{"formula": "WOF4 + SiH2Cl2 → WOClF3 + SiH2ClF (gas-phase ligand exchange)", "xc": "ωB97X-D3(BJ)", "activation entropy at 298 K and 1 bar (from separated reactants, singlet path) [J/(mol K)]": -168.5, "zero-point contribution to the activation enthalpy (from separated reactants, singlet path) [kJ/mol]": 3.3}
{"formula": "gas-phase reaction between Al(CH3)2Cl and OH yielding Al(CH2)(CH3)Cl and H2O by abstraction", "xc": "ωB97X-D3(BJ)", "activation entropy at 298 K and 1 bar (from separated reactants, doublet path) [J/(mol K)]": -151.6, "zero-point contribution to the activation enthalpy (from separated reactants, doublet path) [kJ/mol]": 0.4}
{"formula": "gas-phase ligand exchange MoH2Cp2 + AlCl3 → MoHCp2Cl + AlHCl2", "xc": "ωB97X-D3(BJ)", "activation entropy at 298 K and 1 bar (from separated reactants, singlet path) [J/(mol K)]": -173.8, "zero-point contribution to the activation enthalpy (from separated reactants, singlet path) [kJ/mol]": 2.4}
{"formula": "gas-phase reaction MoOCl4 + Si(OOH)(OSiH3)3 → Mo(OOSi(OSiH3)3)(OH)Cl4", "case": "second reactant: a molecular model of a hydroperoxide; surface modeled: silica", "xc": "ωB97X-D3(BJ)", "remark": "another of the model's groups binds in the highest saddle, which may lie too low", "activation entropy at 298 K and 1 bar (from separated reactants, singlet path) [J/(mol K)]": -225.3, "zero-point contribution to the activation enthalpy (from separated reactants, singlet path) [kJ/mol]": -4.5}
{"formula": "the gas-phase reaction Si(CH3)2(N(CH3)2)2 + SiH(OSiH3)3 → Si(CH3)2(N(CH3)2)(Si(OSiH3)3) + HN(CH3)2", "case": "second reactant: a molecular model of a hydride; surface modeled: silica", "xc": "ωB97X-D3(BJ)", "activation entropy at 298 K and 1 bar (from separated reactants, singlet path) [J/(mol K)]": -200.0, "zero-point contribution to the activation enthalpy (from separated reactants, singlet path) [kJ/mol]": 14.6}
{"formula": "BCl3 + SiH(CH3)3 → BHCl2 + SiCl(CH3)3 (gas-phase ligand exchange)", "xc": "ωB97X-D3(BJ)", "activation entropy at 298 K and 1 bar (from separated reactants, singlet path) [J/(mol K)]": -156.1, "zero-point contribution to the activation enthalpy (from separated reactants, singlet path) [kJ/mol]": 7.3}
{"formula": "gas-phase oxidative addition Ir(acac)(CO)2 + N2H4 → Ir(acac)(NH2)2(CO)2", "case": "acac: acetylacetonate", "xc": "ωB97X-D3(BJ)", "remark": "spin-contaminated", "activation entropy at 298 K and 1 bar (from separated reactants, singlet path) [J/(mol K)]": -160.3, "zero-point contribution to the activation enthalpy (from separated reactants, singlet path) [kJ/mol]": -6.3}
{"formula": "gas-phase abstraction Si(CH3)3(N(CH3)2) + H → Si(CH2)(CH3)2(N(CH3)2) + H2", "xc": "ωB97X-D3(BJ)", "activation entropy at 298 K and 1 bar (from separated reactants, doublet path) [J/(mol K)]": -96.6, "zero-point contribution to the activation enthalpy (from separated reactants, doublet path) [kJ/mol]": -5.7}
{"formula": "gas-phase abstraction Rh(acac)(cod) + OH → Rh(cyclo[CH2CH2CHCHCH2CHCHCH])(acac) + H2O", "case": "acac: acetylacetonate, cod: 1,5-cyclooctadiene", "xc": "ωB97X-D3(BJ)", "activation entropy at 298 K and 1 bar (from separated reactants, doublet path) [J/(mol K)]": -147.9, "zero-point contribution to the activation enthalpy (from separated reactants, doublet path) [kJ/mol]": -2.0}
{"formula": "the gas-phase protolysis Rh(CH2CHCH2)3 + H2O2 → Rh(CH2CHCH2)2(OOH) + CH3CHCH2", "xc": "ωB97X-D3(BJ)", "activation entropy at 298 K and 1 bar (from separated reactants, singlet path) [J/(mol K)]": -174.5, "zero-point contribution to the activation enthalpy (from separated reactants, singlet path) [kJ/mol]": -6.3}
{"formula": "gas-phase reaction CH3CH2OH + cyclo[OSiH2OSiH2OSiH2] → CH3CH2OSiH2OSiH2OSiH2OH", "case": "second reactant: a molecular model of a siloxane ring of three Si; surface modeled: silica", "xc": "ωB97X-D3(BJ)", "activation entropy at 298 K and 1 bar (from separated reactants, singlet path) [J/(mol K)]": -163.4, "zero-point contribution to the activation enthalpy (from separated reactants, singlet path) [kJ/mol]": -3.5}
{"formula": "gas-phase oxygen transfer Ir(acac)(CO) + N2O → IrO(acac)(CO) + N2", "case": "acac: acetylacetonate", "xc": "ωB97X-D3(BJ)", "activation entropy at 298 K and 1 bar (from separated reactants, triplet path) [J/(mol K)]": -146.5, "zero-point contribution to the activation enthalpy (from separated reactants, triplet path) [kJ/mol]": -4.3}
{"formula": "the gas-phase protolysis Ru(EtCp)(dmpd) + N2H4 → Ru(NH2NH)(dmpd) + EtCpH", "case": "EtCpH: 1-ethylcyclopentadiene, dmpd: 2,4-dimethylpentadienyl", "xc": "ωB97X-D3(BJ)", "activation entropy at 298 K and 1 bar (from separated reactants, singlet path) [J/(mol K)]": -184.8, "zero-point contribution to the activation enthalpy (from separated reactants, singlet path) [kJ/mol]": -8.6}
{"formula": "gas-phase reaction HfCpCl3 + Si(OH)(OSiH3)3 → Hf(OSi(OSiH3)3)Cl3 + CpH", "case": "second reactant: a molecular model of a lone silanol; surface modeled: silica", "xc": "ωB97X-D3(BJ)", "remark": "another of the model's groups binds in the highest saddle, which may lie too low", "activation entropy at 298 K and 1 bar (from separated reactants, singlet path) [J/(mol K)]": -250.9, "zero-point contribution to the activation enthalpy (from separated reactants, singlet path) [kJ/mol]": -7.7}
{"formula": "reaction of BCl3 with HI to form BCl2I and HCl in the gas phase", "xc": "ωB97X-D3(BJ)", "activation entropy at 298 K and 1 bar (from separated reactants, singlet path) [J/(mol K)]": -133.4, "zero-point contribution to the activation enthalpy (from separated reactants, singlet path) [kJ/mol]": -3.6}
{"formula": "the gas-phase oxidative addition RhCl(PF3) + CH3CH2I → Rh(C2H5)ClI(PF3)", "xc": "ωB97X-D3(BJ)", "activation entropy at 298 K and 1 bar (from separated reactants, singlet path) [J/(mol K)]": -191.5, "zero-point contribution to the activation enthalpy (from separated reactants, singlet path) [kJ/mol]": 0.9}
{"formula": "vapor-phase conversion of Ir(CH2CHCH2)(CO)2 into IrH(CH2CHCH2)(NH2)(CO)2 via NH3 oxidative addition", "xc": "ωB97X-D3(BJ)", "activation entropy at 298 K and 1 bar (from separated reactants, singlet path) [J/(mol K)]": -148.8, "zero-point contribution to the activation enthalpy (from separated reactants, singlet path) [kJ/mol]": -2.1}
{"formula": "MoI4 + Si2H6 → MoHI3 + SiH3SiH2I (gas-phase ligand exchange)", "xc": "ωB97X-D3(BJ) (ωB97X-V for some structures)", "activation entropy at 298 K and 1 bar (from separated reactants, triplet path) [J/(mol K)]": -158.8, "zero-point contribution to the activation enthalpy (from separated reactants, triplet path) [kJ/mol]": 5.2}
{"formula": "NbI5 + SiH2Cl2 → NbClI4 + SiH2ClI (gas-phase ligand exchange)", "xc": "ωB97X-D3(BJ)", "activation entropy at 298 K and 1 bar (from separated reactants, singlet path) [J/(mol K)]": -183.7, "zero-point contribution to the activation enthalpy (from separated reactants, singlet path) [kJ/mol]": 2.6}
{"formula": "gas-phase reaction Si(CH3)3(NHSi(CH3)3) + SiF(OSiH3)3 → SiF(CH3)3 + Si(CH3)3(NHSi(OSiH3)3)", "case": "second reactant: a molecular model of a fluoride; surface modeled: silica", "xc": "ωB97X-D3(BJ)", "activation entropy at 298 K and 1 bar (from separated reactants, singlet path) [J/(mol K)]": -257.6, "zero-point contribution to the activation enthalpy (from separated reactants, singlet path) [kJ/mol]": 14.7}
{"formula": "gas-phase reaction between SiH2Cl2 and SiH3 yielding SiH2Cl and SiH3Cl by abstraction", "xc": "ωB97X-D3(BJ)", "activation entropy at 298 K and 1 bar (from separated reactants, doublet path) [J/(mol K)]": -140.0, "zero-point contribution to the activation enthalpy (from separated reactants, doublet path) [kJ/mol]": 8.2}
{"formula": "MoBr4 + SiH2Cl2 → MoBr3Cl + SiH2BrCl (gas-phase ligand exchange)", "xc": "ωB97X-D3(BJ)", "activation entropy at 298 K and 1 bar (from separated reactants, triplet path) [J/(mol K)]": -167.7, "zero-point contribution to the activation enthalpy (from separated reactants, triplet path) [kJ/mol]": 2.9}
{"formula": "vapor-phase conversion of Mo(CO)5 into MoH(CH3O)(CO)5 via CH3OH oxidative addition", "xc": "ωB97X-D3(BJ)", "activation entropy at 298 K and 1 bar (from separated reactants, singlet path) [J/(mol K)]": -151.3, "zero-point contribution to the activation enthalpy (from separated reactants, singlet path) [kJ/mol]": -10.7}
{"formula": "the gas-phase protolysis MoCl5 + CH3OH → Mo(CH3O)Cl4 + HCl", "xc": "ωB97X-D3(BJ)", "activation entropy at 298 K and 1 bar (from separated reactants, doublet path) [J/(mol K)]": -169.2, "zero-point contribution to the activation enthalpy (from separated reactants, doublet path) [kJ/mol]": -8.9}
{"formula": "vapor-phase SiCl2 insertion into a bond of SiH2I2 producing SiHCl2SiHI2", "xc": "ωB97X-D3(BJ)", "activation entropy at 298 K and 1 bar (from separated reactants, singlet path) [J/(mol K)]": -172.2, "zero-point contribution to the activation enthalpy (from separated reactants, singlet path) [kJ/mol]": -0.3}
{"formula": "gas-phase protolysis Al(CH3CH(CH3)O)(CH3)2 + HCl → Al(CH3CH(CH3)O)(CH3)Cl + CH4", "xc": "ωB97X-D3(BJ)", "activation entropy at 298 K and 1 bar (from separated reactants, singlet path) [J/(mol K)]": -158.2, "zero-point contribution to the activation enthalpy (from separated reactants, singlet path) [kJ/mol]": 2.0}
{"formula": "gas-phase reaction Hf(CH3O)(MeCp)2(CH3) + SiH3OH → Hf(OSiH3)(CH3O)(MeCp)(CH3) + MeCpH", "case": "second reactant: a molecular model of a lone silanol, in its smallest model; surface modeled: silica; MeCpH: 1-methylcyclopentadiene", "xc": "ωB97X-D3(BJ)", "activation entropy at 298 K and 1 bar (from separated reactants, singlet path) [J/(mol K)]": -179.7, "zero-point contribution to the activation enthalpy (from separated reactants, singlet path) [kJ/mol]": -9.6}
{"formula": "the gas-phase addition MoOF4 + CH3OH → Mo(CH3O)(OH)F4", "xc": "ωB97X-D3(BJ) (ωB97X-V for some structures)", "activation entropy at 298 K and 1 bar (from separated reactants, singlet path) [J/(mol K)]": -159.8, "zero-point contribution to the activation enthalpy (from separated reactants, singlet path) [kJ/mol]": -5.3}
{"formula": "the gas-phase reaction Al(CH3CH(CH3)O)(CH3)2 + SiH(OSiH3)3 → AlH(CH3CH(CH3)O)(CH3) + Si(CH3)(OSiH3)3", "case": "second reactant: a molecular model of a hydride; surface modeled: silica", "xc": "ωB97X-D3(BJ)", "activation entropy at 298 K and 1 bar (from separated reactants, singlet path) [J/(mol K)]": -241.7, "zero-point contribution to the activation enthalpy (from separated reactants, singlet path) [kJ/mol]": 10.3}
{"formula": "gas-phase reaction CH3C(O)OH + Si(NH2)4 → NH3 + Si(NH2)3(OC(O)(CH3))", "case": "second reactant: a molecular model of an amino group; surface modeled: silicon nitride", "xc": "ωB97X-D3(BJ)", "activation entropy at 298 K and 1 bar (from separated reactants, singlet path) [J/(mol K)]": -169.0, "zero-point contribution to the activation enthalpy (from separated reactants, singlet path) [kJ/mol]": 2.8}
{"formula": "the gas-phase silylation NbCl5 + SiHCl3 → Nb(SiCl3)Cl4 + HCl", "xc": "ωB97X-D3(BJ)", "activation entropy at 298 K and 1 bar (from separated reactants, singlet path) [J/(mol K)]": -175.8, "zero-point contribution to the activation enthalpy (from separated reactants, singlet path) [kJ/mol]": -5.3}
{"formula": "gas-phase abstraction Ru(cymene)(chd) + H → Ru(cyclo[CH2CHCHCHCHCH])(cymene) + H2", "case": "chd: 1,3-cyclohexadiene, cymene: p-cymene", "xc": "ωB97X-D3(BJ)", "activation entropy at 298 K and 1 bar (from separated reactants, doublet path) [J/(mol K)]": -101.3, "zero-point contribution to the activation enthalpy (from separated reactants, doublet path) [kJ/mol]": -6.5}